DFT results

crystal & space group & case & method & remark & result \\
\hline
Si0.5Ge0.5(100)-(2×1), with one H on each dimer atom & - & O atom (in ClMoO2; bonded to Mo; one of 2 alike) of the adsorbed product of the step Si-H* + MoO2Cl2 → Si-MoO2Cl* + HCl, coverage 0.82 per nm² & r2SCAN+rVV10 & one random arrangement of the alloy; the product may have lower forms & bond length O-Mo 1.69 Å; height above the adsorbate-free surface's top heavy atom 1.7 Å \\
β-Si₃N₄ (0001) surface without adsorbates & - & surface N atom (bonded to N and Si; 0.6 Å above the adsorbate-free surface's top heavy atom) beside reacted O3 (split into O (on Si) and O2 (on N and Si)), coverage 0.67 × 10¹⁴ cm⁻² & r2SCAN ΔSCF on r2SCAN+rVV10 geometries & its lab check passed, but had no case like this; the surface is metastable, as it has a lower form; other products may be lower; less sure, as electrons probably drifted into a level that the hole pulls down & core-level N 1s binding energy (from the vacuum level of the adsorbate-free surface, calibrated to one measured line) 403.57 eV; core-level N 1s binding-energy shift (relative to the substrate's own line) 0.94 eV; final-state (screening) part of the N 1s shift (relative to the substrate's own line) -1.25 eV \\
the gas-phase dissociation GeMeBr3 → GeMeBr2 + Br & - & - & PBE0-D3(BJ)//ωB97X-D3(BJ) & not checked against measurements & bond dissociation energy at 0 K 3.32 eV \\
indium phosphide & F-43m, cubic & ordered Ga-for-In substitution (1 per 4 In sites), neutral In₃GaP₄ supercell, space group P-43m, uniaxial tension along [111], all other stress components relaxed & r²SCAN & - & shortest Ga-P distance (among the unstrained crystal's neighbours, at the highest stress) 2.39 Å; longest Ga-P distance (among the unstrained crystal's neighbours, at the highest stress) 2.87 Å; shortest In-P distance (among the unstrained crystal's neighbours, at the highest stress) 2.56 Å; longest In-P distance (among the unstrained crystal's neighbours, at the highest stress) 2.80 Å \\
an isolated pair of neutral Nb and Ir atoms & - & lowest electronic state found, head-on collision, by centre-of-mass energy & scalar-relativistic LDA & not checked against measurements; lacks spin-orbit coupling, which matters here & distance of closest approach (at 1 eV) 1.614 Å; distance of closest approach (at 3 eV) 1.581 Å; distance of closest approach (at 10 eV) 1.499 Å; distance of closest approach (at 30 eV) 1.363 Å; distance of closest approach (at 100 eV) 1.156 Å \\
a parallel bilayer of WS2 in AbA BcB stacking & - & at -1% biaxial strain, sites lettered from the bottom, anions in capitals & DFT-LDA & not checked against measurements & interlayer spacing between the facing atomic planes 2.954 Å; electrostatic potential step (vacuum above minus below) -75.1 mV; interlayer shear mode of rigid layers 19.4 cm-1; interlayer breathing mode of rigid layers 29.0 cm-1; splitting of the top two valence bands at K 86 meV; mean electrostatic potential at the upper layer's atoms minus the lower's -73.0 mV \\
Ta(HN(CH3)2)(N(CH3)2)4(NH) adsorbed on N-terminated ε-TaN(10-11) & - & - & optB88-vdW//rev-vdW-DF2 & the same calculation in rev-vdW-DF2 missed its lab check & formation energy (against Ta(s), CH4(g), NH3(g) and H2(g)) 4.35 eV \\
polar o-phase HfO₂ with Zr replacing 75% of the cations plane by plane, in adjacent cation planes normal to its b axis & - & variable-cell relaxation to zero stress, Zr₂₄Hf₈O₆₄ supercell & GGA-PBEsol & not checked against measurements & mean optical permittivity 5.43 \\
tetragonal diplatinum silicide & I4/mmm, tetragonal & - & r²SCAN & not checked against measurements & share of the Fermi surface area (open sheets) 52 %; share of the Fermi surface area (closed hole pockets) 46 %; share of the Fermi surface area (closed electron pockets) 3 % \\
Ce-doped monoclinic ZrO₂ (P21/c) with 6.25% of cation sites substituted & - & lattice-matched to the polar phase's (001) plane under +1% biaxial strain, own minimum-energy orientation, cation disorder from a single Zr₃₀Ce₂O₆₄ SQS & r2SCAN+rVV10 & - & effective coordination number of Ce 6.7; mean bond length of Ce 2.261 Å; effective coordination number of Zr 6.7; mean bond length of Zr 2.153 Å; effective coordination number of O 3.4; mean bond length of O 2.158 Å \\
H outdiffusion at Mo(321) (stepped surface) & - & 1.8 H/nm², most stable site at 2.15–4.3 Å depth → most stable site at depth ≤ 2.15 Å & RPBE on rescaled rev-vdW-DF2 geometries & - & overall barrier (without zero-point energy) 0.24 eV \\
TiAlN2 & I41/amd & interstitial F, most stable site, F takes a site of N and pushes that atom out, F next to 2 Al and 3 Ti and 1 N, host N displaced off the lattice sites & r²SCAN & - & vibrational energy ħω of F in the fixed host (lowest of three modes) 38 meV; vibrational energy ħω of F in the fixed host (middle of three modes) 42 meV; vibrational energy ħω of F in the fixed host (highest of three modes) 53 meV \\
benzaldehyde adsorbed on Si(100)-(2×1), with one H on each dimer atom & - & coverage 0.85 × 10¹⁴ cm⁻², molecular state & r2SCAN+rVV10 & at best metastable, as a reacted form is lower in r2SCAN+rVV10 & shortest nonbonded distance from adsorbate O to surface Si 3.15 Å \\
the aqueous equilibrium [Ti(OH)4(H2O)2] + C6H9N3O2 ⇌ [Ti(C6H8N3O2)(OH)3] + 3 H2O & - & ligand, in any protonation state: L-histidinate & r2SCAN-D4/SMD//B3LYP-D4 with 12 explicit outer waters & not checked against measurements, and ωB97M-V/SMD's mean absolute error on binding constants is 1.8 log units & log10 of the equilibrium constant at 25 °C 6.8 \\
reaction H2O* + O* → 2 OH* on Si-terminated hexagonal MoSi2(10-11) & - & - & optB88-vdW//rev-vdW-DF2 & not checked against measurements & reaction energy (each species adsorbed separately) -0.95 eV \\
reduced-density amorphous InGaZnO₄ (ρ = 4.75 g cm⁻³) & - & Zn atom (bonded to 4 O at 1.91 to 2.08 Å), undefected host, quenched structure no. 6 & r2SCAN with semicore states & such values missed their lab check; a learned potential made the glass & quadrupole coupling C_Q of ⁶⁷Zn -19.8 MHz \\
shorted capacitor of wurtzite Al0.67Sc0.33N (0001) on Ti-ended TiN(111) and under Ru(0001) & - & 8 cation planes thick, ordered alloy with zigzag chains of the rarer cation, rock-salt TiN and hcp Ru strained to fit the film, abrupt single-domain model, polarized toward the top interface & PBEsol with a finer k-mesh on r2SCAN+rVV10 geometries & the same calculation in HSE06 missed its lab check; the bottom electrode is strained by up to 5.6% & electron barrier (interface that the polarization points away from) 0.50 eV; electron barrier (interface that the polarization points toward) 1.36 eV; hole barrier (interface that the polarization points away from) 2.37 eV; hole barrier (interface that the polarization points toward) 1.52 eV \\
V_O in a-In-Zn-O (In:Zn = 5:1) & - & average over 3 sites with 2 In + 1 Zn around the O site, EF at the CBM, relative to ½O₂ & HSE & a learned potential made the glass; not checked against measurements & formation energy (charge +2) 1.58 eV \\
the reaction Al(CH3)2* + RuCl4* → Al(CH3)2Cl* + RuCl3* on Al-terminated RuAl(100) & - & - & RPBE//rev-vdW-DF2 & - & activation barrier from the separately adsorbed reactants 0.36 eV \\
cubic copper & Fm-3m, cubic & ruthenium impurity atom on the (111) facet, vicinal (332) face without reconstruction, 11.7 Å terraces separated by close-packed B ledges (triangular microfacets), one Ru solute per 7.6 Å of ledge, replacing an outermost-layer Cu atom at the foot of the ledge & GGA-PBEsol & converged only to about 0.04 eV & change in the work function from the clean surface's 0.12 eV \\
reaction SbF₂Cl(g) + e⁻ → SbFCl⁺(g) + F(g) + 2e⁻ & - & - & CCSD(T)//ωB97X-D3(BJ) & not checked against measurements & thermochemical threshold energy at 0 K 13.28 eV \\
α-quartz silica & P3₂21, trigonal & point defect Cu_Si & HSE & - & distance from the Cu atom to its nearest neighbour, O (charge -2) 1.86 Å; displacement of the Cu atom from the lattice site (charge -2) 0.29 Å \\
gas-phase reaction GeH2Br2 → GeH2Br + Br & - & - & a collision-limit estimate on PBE0-D3(BJ) & not checked against measurements & log10 of an upper bound on the high-pressure rate constant in s⁻¹ (200 °C) -19.5; log10 of an upper bound on the high-pressure rate constant in s⁻¹ (300 °C) -13.2; log10 of an upper bound on the high-pressure rate constant in s⁻¹ (400 °C) -8.7 \\
gaseous tantalum pentaiodide (TaI5) & - & I atom (bonded to Ta; I-Ta 2.71 Å; one of 2 alike), isolated molecule & RPBE ΔSCF on r2SCAN+rVV10 geometries & its lab check passed, but lacked some of these elements & core-level I 3d5/2 binding energy (from the vacuum level, calibrated to one measured line) 625.61 eV; core-level I 3d5/2 binding-energy shift (relative to I bonded to H in gaseous HI) -1.95 eV \\
reaction SiCl₂I₂(g) + e⁻ → SiClI₂(g) + Cl⁻(g) & - & - & ωB97M-V//ωB97X-D3(BJ) & not checked against measurements & thermochemical threshold energy at 0 K 0.89 eV \\
dissociative electron ionisation of an isolated C₅F₁₂ molecule giving neutral CF₃CFCF₂CF₂CF₃, F⁺ and 2 outgoing electrons & - & parent molecule: perfluoropentane & B2GP-PLYP-D3(BJ)//ωB97X-D3(BJ) & this method's mean absolute error is over its lab check's limit & thermochemical threshold energy at 0 K 22.17 eV \\
hexagonal vanadium aluminum carbide & P6₃/mmc, hexagonal & point defect Si_V & PBEsol on r2SCAN geometries & not checked against measurements & solution energy (against bulk Si and bulk V) 2.57 eV \\
polar orthorhombic (Pca21) HfO₂ with Ca on 3.12% of the cation sites and compensating vacancies on 1.56% of the O sites & - & stress-free, one SQS (Hf₃₁CaO₆₃), homogeneous switching, polar layers become spacers and spacers become polar & r²SCAN & not checked against measurements; another path to the same state is lower & switching barrier 74.5 meV per formula unit \\
monoclinic hafnium oxide & P2₁/c, monoclinic & point defect Agᵢ, minimum-energy configuration at every charge state & r²SCAN & not checked against measurements & relaxation volume (charge +1, Fermi level at the valence band top) 11.5 Å³; relaxation volume (charge +1, Fermi level at the conduction band bottom) 12.4 Å³; slope of the formation energy with tensile biaxial strain in the (001) plane (charge +1, Fermi level at the valence band top) -168 meV/%; slope of the formation energy with tensile strain under uniaxial stress along [100] (charge +1, Fermi level at the valence band top) -51 meV/% \\
amorphous In-Ga-Zn-O (In:Ga:Zn = 1:4:1) & - & O atom (bonded to 1 In and 2 Ga; to 1 In and 3 Ga without the defect; 2.55 Å from the defect) at an O vacancy holding two H (charge 0; as two H on metals; the missing O was bonded to 3 Ga; nearest metals Ga at 1.8 Å, Ga at 2.0 Å, Ga at 2.4 Å, Ga at 2.8 Å and Zn at 3.2 Å) & r²SCAN & such values missed their lab check; a learned potential made the glass & quadrupole coupling C_Q of ¹⁷O 3.79 MHz; field-gradient asymmetry η 0.24 \\
single Au adatom on one-layer MoS₂ & - & - & r2SCAN+rVV10 & this method missed its lab check on metal adatoms & adsorption energy from the free atom (negative if bound) -1.042 eV \\
adsorbed iridium cluster of 2 atoms on clean NiAl(110) & - & most stable configuration found, no reaction with the surface & RPBE & the same calculation in r2SCAN+rVV10 missed its lab check & binding energy per atom against isolated adatoms (positive if bound) 0.21 eV; energy to detach one atom as an isolated adatom 0.41 eV; energy per atom relative to the bulk metal 1.37 eV; binding energy per atom against free atoms (positive if bound) 5.16 eV \\